With LDA, we obtain for Ag6Al(001) surface (space group I4/mmm, No. 139) (13.5 Å thick film) (remark: doubtful: it includes the strain energy of another functional's geometry) a surface energy per unit area of 1.25 J/m^2.
With PBEsol, we obtain for Al2MoNbTi (space group P-1, No. 2) a formation energy per atom of -0.24 eV per atom.
With PBEsol+SOC, we obtain for Fe2Ni7Pt5 (space group P4/mmm, No. 123) a mean density of states in a window of roughly ±0.4 eV centred on EF of 1.382 states/eV per atom, a largest atomic spin magnetic moment of 2.799 Bohr magnetons and a largest magnitude of the atomic orbital moment μL of 0.069 Bohr magnetons.
With r2SCAN+D3(BJ), we obtain for AsP (space group P21/m) a cell volume per atom of 22.9 Å³/atom.
With MACE-MPA-0 (machine-learned potential), we obtain for AgCo4CuSn8 (space group C2/m, No. 12) an aggregate shear-wave velocity VS of 2.123 km/s and a Debye temperature derived from elastic moduli of 262.7 K.
Calculations on the (10-10) surface of Nb2Ru (space group P-3m1) (11.7 Å film) with r2SCAN+SOC (remark: doubtful: it includes the strain energy of another functional's geometry) yield a surface energy per unit area of 2.74 J/m^2.
With HSE06, we obtain for Sn3Bi12S19Cl2 (space group Cm) (close pair) a theoretical maximum gap around the Fermi energy of 0.768 eV and a theoretical occupied-unoccupied gap of 0.000 eV.
Calculations on a neutral Bi vacancy in SmBi2O4Br (space group P4/mmm) (32-atom cell) with PBEsol yield a mean outward relaxation of the nearest neighbours around the defect of 0.333 Å and a largest displacement of a host atom of 0.348 Å.
With r2SCAN, we obtain for the (100) surface of Ti2Pd2In (space group P4/mbm) (11.0 Å film) a surface energy per unit area of 1.87 J/m^2.
Calculations on substitutional arsenic on the oxygen site (As_O) in pyrite IrO2 (1/16 substitution) with r2SCAN+D3(BJ)-ATM yield a mean density of states in a window of roughly ±0.4 eV centred on EF of 0.586 states/eV per atom.
With PBEsol, we obtain for ordered Cs0.75Na0.25Te (space group Immm, No. 71) (remark: without LO-TO splitting) a highest Γ-point phonon frequency of 213 1/cm.
Calculations on Zn substituting for Ag in Ti2Pd3Ag (space group P4mm) (1 in 4) with TM yield a mean density of states in a window of roughly ±0.4 eV centred on EF of 0.543 states/eV per atom.